Relaxed structures from a DFT study of these cases:
- MoCl5 adsorbed on a full inhibitor layer of (dimethylamino)trimethylsilane (bound by SiMe3(NMe2) + H* → SiC3H9* + C2H7N; 2.5 per nm²) on α-cristobalite SiO2(101) with 4.9 single silanols per nm²
- the reaction O-H* + MoCl5 → O-MoCl4* + HCl at a full inhibitor layer of (dimethylamino)trimethylsilane (bound by SiMe3(NMe2) + H* → SiC3H9* + C2H7N; 2.5 per nm²) on α-cristobalite SiO2(101) with 4.9 single silanols per nm²
- the reaction O-[C3H9Si]* + MoCl5 → O-MoCl4* + [C3H9Si]Cl at a full inhibitor layer of (dimethylamino)trimethylsilane (bound by SiMe3(NMe2) + H* → SiC3H9* + C2H7N; 2.5 per nm²) on α-cristobalite SiO2(101) with 4.9 single silanols per nm²
- MoCl5 adsorbed on a full inhibitor layer of (dimethylamino)trimethylsilane (bound by SiMe3(NMe2) + H* → SiC3H9* + C2H7N; 2.5 per nm²), less one molecule per cell, on α-cristobalite SiO2(101) with 4.9 single silanols per nm²
- the reaction O-H* + MoCl5 → O-MoCl4* + HCl at a full inhibitor layer of (dimethylamino)trimethylsilane (bound by SiMe3(NMe2) + H* → SiC3H9* + C2H7N; 2.5 per nm²), less one molecule per cell, on α-cristobalite SiO2(101) with 4.9 single silanols per nm²
- the reaction O-[C3H9Si]* + MoCl5 → O-MoCl4* + [C3H9Si]Cl at a full inhibitor layer of (dimethylamino)trimethylsilane (bound by SiMe3(NMe2) + H* → SiC3H9* + C2H7N; 2.5 per nm²), less one molecule per cell, on α-cristobalite SiO2(101) with 4.9 single silanols per nm²

They can include metastable forms and reference structures, such as a clean host or a free molecule. Learned potentials proposed many of the starting structures, and made any amorphous part.

A slab (C9Cl5H40MoO64Si35, net moment 1 μB), relaxed in r2SCAN+rVV10 with the first 40 atoms held:
154
Lattice="12.8567 0 0 -2.0524 12.6918 0 0 0 25" pbc="T T F"
H 7.08 2.814 6
H 3.353 5.987 6
H -0.375 9.16 6
H 8.755 12.333 6
H 1.73 0.184 6.474
H 10.859 3.357 6.474
H 7.132 6.53 6.474
H 3.405 9.703 6.474
O 5.86 1.102 7.332
O 2.133 4.275 7.332
O 11.262 7.448 7.332
O 7.535 10.621 7.332
Si 6.589 2.542 7.355
Si 2.862 5.715 7.355
Si -0.866 8.888 7.355
Si 8.264 12.061 7.355
Si 2.254 0.295 7.843
O 9.267 0.518 7.774
Si 11.383 3.467 7.843
O 5.539 3.691 7.774
Si 7.656 6.64 7.843
O 1.812 6.864 7.774
Si 3.929 9.813 7.843
O 10.941 10.037 7.774
O 0 2.816 7.898
O 9.129 5.989 7.898
O 5.402 9.162 7.898
O 1.675 12.335 7.898
Si 5.232 0.017 8.345
O 2.383 1.84 8.29
Si 1.505 3.19 8.345
O 11.512 5.013 8.29
Si 10.634 6.363 8.345
O 7.785 8.186 8.29
Si 6.907 9.536 8.345
O 4.058 11.358 8.29
O 7.806 2.577 8.414
O 4.078 5.75 8.414
O 0.351 8.923 8.414
O 9.481 12.096 8.414
Si 9.101 1.719 8.842
Si 5.382 4.893 8.848
Si 1.648 8.066 8.847
Si 10.778 11.239 8.843
O 10.408 2.67 8.865
O 6.68 5.852 8.862
O 2.953 9.018 8.866
O -0.773 12.191 8.866
O 1.57 3.798 9.843
O 10.654 6.997 9.832
O 6.967 10.18 9.821
O 5.223 0.616 9.851
O 8.858 1.125 10.318
O 5.231 4.306 10.343
O 1.428 7.483 10.337
O 10.564 10.65 10.327
O 5.516 8.515 11.209
O 0.172 2.105 11.265
Si 0.95 3.52 11.305
O 9.287 5.292 11.273
Si 10.043 6.72 11.297
Si 6.321 9.916 11.27
Si 4.663 0.398 11.352
O 1.818 11.678 11.406
O -0.092 4.708 11.646
O 5.302 11.112 11.622
O 3.672 1.61 11.748
O 9.026 7.901 11.706
Si 9.451 1.292 11.81
Si 1.985 7.643 11.846
Si -1.744 10.827 11.834
O 10.916 0.619 11.879
Si 5.749 4.544 11.858
O 3.461 7.006 11.965
O -0.284 10.153 11.977
O 7.204 3.889 12.112
O 9.605 2.849 12.206
O 5.879 6.113 12.213
Si 12.417 1.036 12.311
Si 4.981 7.451 12.302
O 2.092 9.191 12.293
O -1.605 12.377 12.26
O 5.88 0.423 12.414
Si 8.762 4.218 12.374
O 11.24 6.723 12.391
O 7.478 9.904 12.398
Si 1.228 10.555 12.402
O 2.085 3.536 12.458
O 8.461 0.533 12.83
O 4.684 3.835 12.839
Si -0.303 5.859 12.757
O 0.984 6.836 12.832
Si 8.802 9.076 12.801
O 10.083 10.068 12.82
Si 5.131 12.233 12.779
Si 3.461 2.771 12.86
O 12.44 1.69 13.782
O 5.105 8.139 13.755
O 8.964 4.813 13.873
O 1.315 11.168 13.902
H 9.872 4.896 14.19
O -0.619 5.195 14.216
O 4.954 11.533 14.228
O 8.529 8.502 14.289
H 5.064 10.577 14.256
O 3.345 2.189 14.351
H -0.155 4.376 14.419
H 1.056 10.604 14.637
H 6.355 2.788 14.666
H 9.143 7.867 14.673
Cl -0.897 8.672 14.893
H 9.892 0.255 15.05
H 5.771 5.271 14.97
H 2.893 6.406 15.071
H 10.442 11.473 15.102
H 6.361 1.088 15.162
H 7.153 6.339 15.177
H -0.861 12.303 15.246
Si 5.052 7.618 15.339
Si 12.164 1.211 15.35
H 9.811 1.984 15.375
C 6.044 2.093 15.448
C 6.144 6.128 15.535
H 2.644 8.106 15.471
C 10.335 1.061 15.638
C -1.885 12.273 15.627
C 3.262 7.23 15.689
Si 4.211 2.132 15.772
H 1.006 2.874 15.982
H 6.631 9.363 16.067
H 1.877 12.404 16.068
H 3.917 4.557 16.219
H 6.587 2.358 16.36
C 0.032 2.584 16.385
H 12.235 3.461 16.388
C 5.643 9.029 16.394
H 4.964 9.885 16.376
H 6.211 5.826 16.584
Cl 10.132 6.682 16.582
C 3.703 0.589 16.676
H 10.127 0.852 16.692
H 3.107 6.963 16.737
H -1.85 12.013 16.688
C 3.763 3.637 16.784
H 2.637 0.581 16.912
Mo -0.892 8.039 17.031
H 2.723 3.615 17.115
H 0.178 2.287 17.426
H 5.727 8.706 17.435
Cl 0.863 9.504 17.381
H 4.256 0.501 17.615
Cl 0.339 6.281 17.578
H 4.394 3.69 17.676
Cl 10.721 9.199 18.477

A slab (C9Cl5H40MoO64Si35, net moment 1 μB), relaxed in r2SCAN+rVV10 with the first 40 atoms held:
154
Lattice="12.8567 0 0 -2.0524 12.6918 0 0 0 25" pbc="T T F"
H 7.08 2.814 6
H 3.353 5.987 6
H -0.375 9.16 6
H 8.755 12.333 6
H 1.73 0.184 6.474
H 10.859 3.357 6.474
H 7.132 6.53 6.474
H 3.405 9.703 6.474
O 5.86 1.102 7.332
O 2.133 4.275 7.332
O 11.262 7.448 7.332
O 7.535 10.621 7.332
Si 6.589 2.542 7.355
Si 2.862 5.715 7.355
Si -0.866 8.888 7.355
Si 8.264 12.061 7.355
Si 2.254 0.295 7.843
O 9.267 0.518 7.774
Si 11.383 3.467 7.843
O 5.539 3.691 7.774
Si 7.656 6.64 7.843
O 1.812 6.864 7.774
Si 3.929 9.813 7.843
O 10.941 10.037 7.774
O 0 2.816 7.898
O 9.129 5.989 7.898
O 5.402 9.162 7.898
O 1.675 12.335 7.898
Si 5.232 0.017 8.345
O 2.383 1.84 8.29
Si 1.505 3.19 8.345
O 11.512 5.013 8.29
Si 10.634 6.363 8.345
O 7.785 8.186 8.29
Si 6.907 9.536 8.345
O 4.058 11.358 8.29
O 7.806 2.577 8.414
O 4.078 5.75 8.414
O 0.351 8.923 8.414
O 9.481 12.096 8.414
Si 9.1 1.718 8.843
Si 5.382 4.894 8.848
Si 1.647 8.064 8.844
Si 10.783 11.238 8.849
O 10.407 2.668 8.866
O 6.681 5.852 8.862
O 2.952 9.018 8.865
O -0.776 12.198 8.863
O 5.228 0.659 9.828
O 1.546 3.805 9.842
O 10.643 6.992 9.831
O 6.962 10.184 9.823
O 8.846 1.119 10.318
O 5.223 4.313 10.344
O 1.424 7.462 10.325
O 10.634 10.639 10.343
O 5.524 8.52 11.213
Si 4.617 0.433 11.302
O 0.087 2.187 11.289
Si 0.913 3.574 11.309
O 9.29 5.328 11.344
Si 10.034 6.762 11.305
Si 6.318 9.926 11.275
O 1.789 11.703 11.314
O -0.086 4.799 11.649
O 5.292 11.122 11.625
O 3.622 1.638 11.698
O 9.013 7.961 11.656
Si 9.423 1.296 11.815
Si 1.998 7.665 11.822
O 10.885 0.62 11.902
Si 5.737 4.548 11.861
Si -1.723 10.875 11.865
O 3.464 7.01 11.956
O 7.191 3.891 12.107
O -0.264 10.237 12.143
O 9.577 2.854 12.199
O 5.872 6.114 12.225
O 2.134 9.231 12.178
O -1.608 12.443 12.214
Si 12.381 1.076 12.318
Si 4.98 7.458 12.305
O 5.82 0.446 12.382
Si 8.743 4.225 12.404
O 11.245 6.823 12.379
O 7.474 9.93 12.409
Si 1.292 10.595 12.387
O 2.059 3.567 12.452
Si 5.072 12.265 12.747
O 8.42 0.534 12.833
Si 3.428 2.783 12.832
O 4.663 3.834 12.83
Si -0.31 5.95 12.76
O 0.99 6.912 12.846
Si 8.82 9.105 12.785
O 10.072 10.134 12.835
O 5.092 8.158 13.747
O 12.412 1.677 13.808
O 8.906 4.757 13.926
O 1.506 11.129 13.907
H 9.798 4.974 14.223
O -0.684 5.323 14.216
O 8.658 8.372 14.215
H 2.422 11.291 14.171
O 4.703 11.596 14.189
O 3.32 2.156 14.306
H 5.255 10.871 14.501
H -0.107 4.657 14.601
H 6.318 2.948 14.777
H 8.125 12.46 14.891
H 8.93 8.811 15.031
H 10.859 11.432 14.999
H 6.278 1.219 15.147
H 5.784 5.419 15.062
H -0.574 12.468 15.13
H 2.818 6.787 15.243
Cl -0.454 8.757 15.196
Si 12.226 1.072 15.345
H 7.168 6.481 15.28
H 9.758 1.398 15.415
Si 5.092 7.782 15.364
C 5.967 2.206 15.496
C -1.571 12.284 15.536
C 10.449 0.569 15.586
C 6.151 6.28 15.624
H 2.761 8.489 15.694
H 6.685 9.647 15.731
Si 4.125 2.27 15.759
H 3.774 4.718 15.887
C 3.307 7.553 15.85
H 0.819 2.871 16.171
C 5.811 9.255 16.261
H 1.674 12.575 16.304
H 6.482 2.394 16.443
H 11.968 3.301 16.389
H 5.086 10.061 16.401
C -0.162 2.486 16.461
H 10.285 0.196 16.601
C 3.63 3.877 16.567
H -1.468 11.991 16.584
H 6.192 5.994 16.679
C 3.589 0.838 16.817
Cl 9.984 6.243 16.835
H 2.584 3.876 16.881
H 3.195 7.268 16.899
Mo 11.522 7.874 16.99
H 2.538 0.914 17.1
Cl 9.724 9.38 17.069
Cl 0.261 6.258 17.311
H 6.156 8.966 17.257
H -0.106 2.193 17.512
H 4.239 4.069 17.455
H 4.181 0.815 17.736
Cl -0.695 8.774 18.948

A slab (C9H40O64Si35), relaxed in r2SCAN+rVV10 with the first 40 atoms held:
148
Lattice="12.8567 0 0 -2.0524 12.6918 0 0 0 25" pbc="T T F"
H 7.08 2.814 6
H 3.353 5.987 6
H -0.375 9.16 6
H 8.755 12.333 6
H 1.73 0.184 6.474
H 10.859 3.357 6.474
H 7.132 6.53 6.474
H 3.405 9.703 6.474
O 5.86 1.102 7.332
O 2.133 4.275 7.332
O 11.262 7.448 7.332
O 7.535 10.621 7.332
Si 6.589 2.542 7.355
Si 2.862 5.715 7.355
Si -0.866 8.888 7.355
Si 8.264 12.061 7.355
Si 2.254 0.295 7.843
O 9.267 0.518 7.774
Si 11.383 3.467 7.843
O 5.539 3.691 7.774
Si 7.656 6.64 7.843
O 1.812 6.864 7.774
Si 3.929 9.813 7.843
O 10.941 10.037 7.774
O 0 2.816 7.898
O 9.129 5.989 7.898
O 5.402 9.162 7.898
O 1.675 12.335 7.898
Si 5.232 0.017 8.345
O 2.383 1.84 8.29
Si 1.505 3.19 8.345
O 11.512 5.013 8.29
Si 10.634 6.363 8.345
O 7.785 8.186 8.29
Si 6.907 9.536 8.345
O 4.058 11.358 8.29
O 7.806 2.577 8.414
O 4.078 5.75 8.414
O 0.351 8.923 8.414
O 9.481 12.096 8.414
Si 9.1 1.72 8.846
Si 5.379 4.894 8.845
Si 1.649 8.065 8.849
Si 10.779 11.239 8.848
O 10.41 2.667 8.867
O 6.682 5.847 8.864
O 2.953 9.019 8.865
O -0.774 12.192 8.865
O 5.272 0.657 9.824
O 10.683 7.001 9.824
O 6.95 10.177 9.827
O 1.53 3.761 9.863
O 8.847 1.154 10.336
O 5.184 4.315 10.337
O 1.445 7.485 10.341
O 10.577 10.654 10.338
O 9.37 5.227 11.236
O 5.616 8.434 11.225
O 1.855 11.625 11.244
Si 4.675 0.358 11.287
Si 10.103 6.671 11.287
Si 6.359 9.868 11.295
O 0.19 2.083 11.387
Si 0.966 3.501 11.359
O 3.645 1.526 11.701
O -0.047 4.699 11.735
O 9.024 7.8 11.695
O 5.312 11.026 11.703
Si 9.449 1.274 11.828
Si 5.76 4.48 11.837
Si 2.029 7.638 11.842
Si -1.719 10.787 11.848
O 10.91 0.597 11.857
O 3.504 6.992 11.942
O 7.235 3.836 11.957
O -0.232 10.172 11.96
O 9.59 2.813 12.312
Si 8.763 4.199 12.335
O 5.889 6.029 12.282
Si 5.024 7.397 12.319
O 2.159 9.194 12.271
Si 1.294 10.552 12.322
O -1.629 12.328 12.331
O 5.867 0.362 12.376
Si 12.392 0.992 12.382
O 11.29 6.712 12.376
O 7.561 9.879 12.379
O 2.16 3.508 12.453
O 8.472 0.474 12.841
Si 3.496 2.681 12.829
O 4.758 3.696 12.826
Si -0.248 5.883 12.825
Si 8.853 8.99 12.774
O 10.155 9.944 12.813
Si 5.125 12.204 12.798
O 1.042 6.856 12.851
O 8.943 4.838 13.824
O 5.144 8.105 13.753
O 1.496 11.14 13.83
O 12.327 1.567 13.879
H 8.687 5.758 13.961
H 1.169 12.026 14.022
O 8.63 8.251 14.207
O 3.409 1.997 14.285
O -0.434 5.321 14.332
O 4.931 11.626 14.302
H 11.568 4.923 14.522
H 4.095 11.171 14.451
H 8.478 11.796 14.556
H 6.464 1.772 14.7
H 8.228 8.768 14.911
H 9.303 1.821 14.97
H 6.191 3.454 15.158
H 4.76 5.426 15.157
H 2.454 7.53 15.199
H 10.089 11.397 15.176
Si 11.666 1.151 15.345
C 9.207 12.021 15.341
Si 4.895 7.882 15.373
H 2.81 9.239 15.407
C 6.029 2.421 15.464
H 10.247 3.196 15.53
H 6.402 5.939 15.545
C 10.108 2.12 15.644
Si 4.232 2.02 15.737
C 3.104 8.235 15.726
H 6.192 9.969 15.698
C 5.346 6.121 15.764
H 2.669 12.282 15.947
H 3.102 4.154 16.331
C 6.022 9.063 16.284
H 8.76 11.735 16.298
H 1.02 1.032 16.429
H 6.586 2.254 16.39
C 4.099 0.313 16.477
H 6.981 8.595 16.524
H 1.023 12.625 16.489
C 0.093 1.578 16.615
H 0.322 2.645 16.562
H 9.76 1.94 16.666
H 5.174 5.872 16.814
H 2.885 8.151 16.793
C 3.414 3.256 16.867
H 5.583 9.371 17.236
H 2.53 2.831 17.342
H 4.446 0.341 17.513
H 12.617 1.351 17.63
H 4.104 3.563 17.658

A slab (C9Cl5H40MoO64Si35, net moment 1 μB), relaxed in r2SCAN+rVV10 with the first 40 atoms held:
154
Lattice="12.8567 0 0 -2.0524 12.6918 0 0 0 25" pbc="T T F"
H 7.08 2.814 6
H 3.353 5.987 6
H -0.375 9.16 6
H 8.755 12.333 6
H 1.73 0.184 6.474
H 10.859 3.357 6.474
H 7.132 6.53 6.474
H 3.405 9.703 6.474
O 5.86 1.102 7.332
O 2.133 4.275 7.332
O 11.262 7.448 7.332
O 7.535 10.621 7.332
Si 6.589 2.542 7.355
Si 2.862 5.715 7.355
Si -0.866 8.888 7.355
Si 8.264 12.061 7.355
Si 2.254 0.295 7.843
O 9.267 0.518 7.774
Si 11.383 3.467 7.843
O 5.539 3.691 7.774
Si 7.656 6.64 7.843
O 1.812 6.864 7.774
Si 3.929 9.813 7.843
O 10.941 10.037 7.774
O 0 2.816 7.898
O 9.129 5.989 7.898
O 5.402 9.162 7.898
O 1.675 12.335 7.898
Si 5.232 0.017 8.345
O 2.383 1.84 8.29
Si 1.505 3.19 8.345
O 11.512 5.013 8.29
Si 10.634 6.363 8.345
O 7.785 8.186 8.29
Si 6.907 9.536 8.345
O 4.058 11.358 8.29
O 7.806 2.577 8.414
O 4.078 5.75 8.414
O 0.351 8.923 8.414
O 9.481 12.096 8.414
Si 9.1 1.716 8.839
Si 5.377 4.896 8.841
Si 10.779 11.24 8.838
O 10.403 2.674 8.869
O 6.688 5.84 8.865
Si 1.653 8.066 8.852
O 2.953 9.023 8.863
O -0.775 12.195 8.863
O 5.28 0.667 9.822
O 10.667 6.942 9.844
O 6.975 10.172 9.828
O 1.492 3.782 9.868
O 8.863 1.096 10.307
O 5.156 4.334 10.333
O 10.577 10.631 10.311
O 1.493 7.486 10.351
O 5.698 8.404 11.237
O 1.922 11.611 11.241
Si 4.724 0.35 11.301
Si 10.115 6.733 11.337
Si 6.413 9.852 11.308
O 0.189 2.101 11.396
Si 0.976 3.505 11.384
O 9.385 5.296 11.487
O 3.685 1.5 11.749
O 9.071 7.907 11.657
O 5.343 10.997 11.705
O 10.967 0.545 11.808
Si 9.503 1.211 11.781
O 7.232 3.777 11.846
Si 5.767 4.477 11.819
Si 2.105 7.649 11.845
O -0.175 10.136 11.839
Si -1.647 10.788 11.787
O -0.047 4.672 11.871
O 3.579 7.01 11.963
O 9.633 2.773 12.205
O -1.51 12.338 12.219
Si 8.734 4.099 12.32
O 5.942 6.007 12.303
O 2.211 9.199 12.285
Si 1.318 10.543 12.302
O 5.934 0.356 12.371
Si 12.444 0.948 12.354
O 2.195 3.498 12.445
O 11.357 6.805 12.364
Si 5.104 7.398 12.359
O 7.599 9.893 12.407
O 8.529 0.459 12.823
O 4.789 3.692 12.822
Si -0.215 5.957 12.83
O 1.123 6.84 12.84
Si 8.93 9.061 12.794
O 10.231 10.015 12.796
Si 5.182 12.181 12.796
Si 3.528 2.677 12.853
O 5.239 8.134 13.773
O 1.418 11.135 13.808
O 12.376 1.431 13.876
O 8.679 4.535 13.923
H 1.046 12 14.004
O 3.445 2.052 14.331
O 8.792 8.394 14.253
O 5.039 11.623 14.305
O -0.518 5.509 14.395
H 8.273 11.755 14.422
H 6.52 2.038 14.515
H 8.279 3.86 14.491
H 4.365 10.952 14.459
H 9.604 8.364 14.776
H 9.372 5.366 14.924
H 9.831 11.153 15.022
H 9.441 1.745 15.091
H 6.112 3.651 15.15
Cl -0.702 8.376 15.16
H 2.745 9.007 15.189
C 9.03 11.872 15.201
Si 11.73 0.918 15.327
H 4.434 5.725 15.293
C 6.105 2.581 15.368
H 10.557 3.092 15.438
Si 5.108 8.119 15.433
H 2.848 12.293 15.638
Si 4.355 2.012 15.734
C 10.302 2.062 15.69
H 6.133 5.937 15.729
H 6.714 9.955 15.763
C 5.122 6.316 15.903
C 3.57 9.075 15.9
Cl 9.766 5.969 16.101
Mo -0.428 6.211 16.109
H 3.817 10.129 16.056
H 6.737 2.393 16.24
Cl 1.803 6.414 16.214
H 7.445 8.421 16.24
C 6.522 8.996 16.248
H 8.559 11.605 16.152
C 4.386 0.259 16.338
H 0.871 0.036 16.421
H 0.928 1.805 16.353
C 0.28 0.949 16.54
H 1.329 12.555 16.505
H 3.292 4.086 16.591
H 10.01 2.035 16.742
H 3.19 8.729 16.865
C 3.569 3.116 17.003
H 4.877 6.143 16.953
Cl -0.323 4.177 17.186
H 4.918 0.208 17.292
H 6.243 9.198 17.287
H 2.668 2.667 17.423
H -0.056 0.996 17.578
H 4.264 3.292 17.828
Cl -0.999 7.209 18.101

A slab (C9Cl4H39MoO64Si35, net moment 1 μB), relaxed in r2SCAN+rVV10 with the first 40 atoms held:
152
Lattice="12.8567 0 0 -2.0524 12.6918 0 0 0 25" pbc="T T F"
H 7.08 2.814 6
H 3.353 5.987 6
H -0.375 9.16 6
H 8.755 12.333 6
H 1.73 0.184 6.474
H 10.859 3.357 6.474
H 7.132 6.53 6.474
H 3.405 9.703 6.474
O 5.86 1.102 7.332
O 2.133 4.275 7.332
O 11.262 7.448 7.332
O 7.535 10.621 7.332
Si 6.589 2.542 7.355
Si 2.862 5.715 7.355
Si -0.866 8.888 7.355
Si 8.264 12.061 7.355
Si 2.254 0.295 7.843
O 9.267 0.518 7.774
Si 11.383 3.467 7.843
O 5.539 3.691 7.774
Si 7.656 6.64 7.843
O 1.812 6.864 7.774
Si 3.929 9.813 7.843
O 10.941 10.037 7.774
O 0 2.816 7.898
O 9.129 5.989 7.898
O 5.402 9.162 7.898
O 1.675 12.335 7.898
Si 5.232 0.017 8.345
O 2.383 1.84 8.29
Si 1.505 3.19 8.345
O 11.512 5.013 8.29
Si 10.634 6.363 8.345
O 7.785 8.186 8.29
Si 6.907 9.536 8.345
O 4.058 11.358 8.29
O 7.806 2.577 8.414
O 4.078 5.75 8.414
O 0.351 8.923 8.414
O 9.481 12.096 8.414
Si 9.101 1.717 8.842
Si 5.379 4.893 8.843
Si 1.651 8.069 8.84
Si 10.777 11.238 8.843
O 10.407 2.672 8.867
O 6.683 5.846 8.865
O 2.955 9.019 8.867
O -0.775 12.193 8.865
O 5.286 0.646 9.833
O 10.663 6.985 9.837
O 6.965 10.178 9.821
O 1.509 3.773 9.87
O 8.87 1.111 10.317
O 5.183 4.303 10.328
O 1.455 7.484 10.332
O 10.57 10.63 10.319
O 5.72 8.393 11.249
Si 4.736 0.317 11.312
O 9.407 5.224 11.307
Si 10.106 6.677 11.318
Si 6.418 9.849 11.3
O 1.929 11.581 11.253
O 0.245 2.035 11.374
Si 1.015 3.447 11.379
O 5.336 10.974 11.711
O 10.967 0.545 11.816
Si 9.503 1.222 11.796
O 3.684 1.454 11.76
Si 5.805 4.434 11.814
Si 2.109 7.64 11.801
O 9.062 7.808 11.77
O -0.179 10.105 11.835
Si -1.661 10.745 11.803
O 7.276 3.772 11.876
O -0.021 4.599 11.884
O 3.574 6.982 11.853
O 9.651 2.766 12.253
Si 8.789 4.131 12.324
O 5.93 5.973 12.284
Si 5.087 7.354 12.312
O 2.213 9.173 12.283
Si 1.313 10.516 12.305
O -1.541 12.285 12.276
O 5.935 0.326 12.396
Si 12.449 0.926 12.356
O 2.228 3.471 12.445
O 11.359 6.71 12.354
O 7.625 9.906 12.366
O 8.526 0.449 12.822
O 4.829 3.631 12.81
Si -0.178 5.915 12.776
O 1.134 6.828 12.812
Si 8.898 9.029 12.834
O 10.24 9.93 12.806
Si 5.191 12.154 12.809
Si 3.555 2.639 12.858
O 8.882 4.792 13.804
O 5.128 8.033 13.769
O 1.382 11.083 13.821
O 12.395 1.477 13.858
H 1.089 11.98 14.007
O 3.45 2.027 14.34
O 8.581 8.517 14.325
O 5.062 11.563 14.308
O -0.392 5.505 14.401
H 4.707 10.674 14.402
H 8.287 11.838 14.445
H 6.524 2.187 14.637
H 8.814 4.215 14.57
H 4.133 5.224 14.646
H 2.742 6.31 14.708
H 9.294 8.123 14.839
H 9.45 1.915 15.013
H 9.85 11.258 15.04
C 3.677 6.046 15.204
Cl -1.058 8.421 15.189
C 9.042 11.97 15.224
Si 11.723 1.024 15.315
H 6.017 3.747 15.301
Si 4.85 7.485 15.322
H 10.602 3.219 15.401
H 6.986 6.264 15.399
C 6.035 2.671 15.487
C 10.304 2.195 15.637
H 3.012 12.296 15.583
Si 4.325 1.969 15.764
H 3.215 9.307 15.76
Mo -0.696 6.279 15.991
C 6.446 6.923 16.084
H 3.436 5.678 16.202
C 4.114 8.92 16.25
H 8.573 11.694 16.173
C 4.468 0.192 16.282
H 7.102 7.766 16.305
H 0.961 0.355 16.402
H 0.761 2.108 16.448
H 6.647 2.489 16.376
H 4.834 9.736 16.359
H 1.44 12.404 16.397
C 0.236 1.159 16.559
H 2.713 3.655 16.629
Cl 9.973 6.29 16.617
H 9.986 2.169 16.682
H 6.256 6.376 17.012
C 3.405 2.936 17.07
Cl 1.042 7.199 17.123
H 4.964 0.145 17.256
H 3.824 8.618 17.26
Cl -0.431 4.463 17.377
H -0.126 1.09 17.587
H 2.822 2.274 17.713
H 4.098 3.491 17.707

A slab (C9H40O64Si35), relaxed in r2SCAN+rVV10 with the first 40 atoms held:
148
Lattice="12.8567 0 0 -2.0524 12.6918 0 0 0 25" pbc="T T F"
H 7.08 2.814 6
H 3.353 5.987 6
H -0.375 9.16 6
H 8.755 12.333 6
H 1.73 0.184 6.474
H 10.859 3.357 6.474
H 7.132 6.53 6.474
H 3.405 9.703 6.474
O 5.86 1.102 7.332
O 2.133 4.275 7.332
O 11.262 7.448 7.332
O 7.535 10.621 7.332
Si 6.589 2.542 7.355
Si 2.862 5.715 7.355
Si -0.866 8.888 7.355
Si 8.264 12.061 7.355
Si 2.254 0.295 7.843
O 9.267 0.518 7.774
Si 11.383 3.467 7.843
O 5.539 3.691 7.774
Si 7.656 6.64 7.843
O 1.812 6.864 7.774
Si 3.929 9.813 7.843
O 10.941 10.037 7.774
O 0 2.816 7.898
O 9.129 5.989 7.898
O 5.402 9.162 7.898
O 1.675 12.335 7.898
Si 5.232 0.017 8.345
O 2.383 1.84 8.29
Si 1.505 3.19 8.345
O 11.512 5.013 8.29
Si 10.634 6.363 8.345
O 7.785 8.186 8.29
Si 6.907 9.536 8.345
O 4.058 11.358 8.29
O 7.806 2.577 8.414
O 4.078 5.75 8.414
O 0.351 8.923 8.414
O 9.481 12.096 8.414
Si 9.1 1.72 8.844
Si 5.382 4.897 8.844
Si 1.647 8.065 8.846
O 10.41 2.667 8.867
O 6.682 5.852 8.863
O 2.953 9.017 8.865
Si 10.778 11.238 8.85
O -0.773 12.191 8.865
O 5.238 0.633 9.842
O 10.672 7.003 9.824
O 6.966 10.158 9.831
O 1.563 3.769 9.858
O 8.841 1.154 10.332
O 5.213 4.328 10.341
O 1.423 7.469 10.327
O 10.565 10.662 10.341
O 9.314 5.251 11.215
Si 4.649 0.386 11.324
O 0.169 2.086 11.317
Si 0.949 3.5 11.327
Si 10.045 6.696 11.273
O 5.511 8.505 11.251
Si 6.338 9.893 11.288
O 1.833 11.653 11.346
O 5.331 11.105 11.634
O 3.655 1.59 11.73
O -0.078 4.703 11.661
O 8.983 7.848 11.656
Si 9.43 1.302 11.828
Si 1.973 7.64 11.836
O 10.889 0.625 11.884
Si 5.736 4.55 11.854
Si 11.098 10.806 11.862
O 3.444 6.987 11.964
O -0.281 10.174 11.985
O 7.198 3.9 12.068
O 2.11 9.195 12.247
O 9.576 2.849 12.276
Si 8.749 4.236 12.347
O 5.864 6.109 12.262
Si 4.952 7.444 12.334
O -1.66 12.35 12.327
O 5.852 0.404 12.409
Si 12.385 1.024 12.357
O 11.221 6.711 12.382
O 7.496 9.867 12.414
Si 1.235 10.552 12.378
O 2.084 3.505 12.486
O 8.439 0.531 12.848
O 4.681 3.819 12.819
Si -0.315 5.864 12.762
O 0.958 6.857 12.824
Si 8.815 8.998 12.791
O 10.089 9.99 12.82
Si 5.112 12.229 12.771
Si 3.471 2.745 12.856
O 12.366 1.679 13.828
O 8.911 4.934 13.814
O 5.041 8.119 13.797
O 1.247 11.103 13.9
H 9.801 4.931 14.191
O -0.641 5.194 14.213
O 4.825 11.542 14.215
H 6.543 2.034 14.34
O 3.439 2.142 14.344
H 8.514 7.375 14.277
O 8.647 8.329 14.255
H 2.076 11.408 14.281
H -0.178 4.373 14.406
H 5.187 10.663 14.364
H 8.082 12.257 14.597
H 3.113 5.859 14.782
H 9.639 11.465 14.885
H 6.307 3.6 15.106
H 6.439 5.809 15.095
H 2.322 7.402 15.089
C 6.191 2.525 15.249
C 8.959 12.238 15.249
Si 11.841 1.209 15.34
H 9.779 2.572 15.255
C 3.129 6.745 15.423
Si 4.77 7.62 15.366
Si 4.441 2.048 15.674
H 3.107 12.38 15.754
C 10.635 2.499 15.932
C 6.173 6.514 15.886
H 1.183 0.374 16.029
H 11.088 3.49 16.015
H 6.854 2.224 16.066
H 7.063 7.105 16.117
H 3.906 9.817 16.161
H 8.623 11.938 16.246
H 1.399 12.519 16.247
C 4.435 0.295 16.304
C 0.506 1.146 16.401
H 1.038 2.098 16.355
H 2.894 6.428 16.442
C 4.726 9.146 16.428
H 5.664 9.707 16.376
H 3.679 4.22 16.571
H 5.917 5.934 16.776
H 10.25 2.233 16.92
C 3.795 3.213 16.976
H 4.751 0.281 17.351
H 0.278 0.93 17.448
H 2.833 2.898 17.385
H 4.585 8.861 17.473
H 4.505 3.269 17.806
